Simulation summary

bare Cu(111), reaction HfCp(NMe2)3 → C11H22HfN3* + H* (by C-H scission; HfCp(NMe2)3 = (cyclopentadienyl)tris(dimethylamido)hafnium) at a full inhibitor layer of ethanol (bound by EtOH → C2H5O* + ½ H2; 4.7 per nm²), less one molecule per cell,, 1.48 nm² cell by r²SCAN+rVV10 (remark: the inhibitors move aside, over an unknown barrier) => Bader charge of the reacting Cu atom at the transition state 0.12 e, Bader charge of the reacting C atom at the transition state 0.47 e, Bader charge of the reacting H atom at the transition state -0.25 e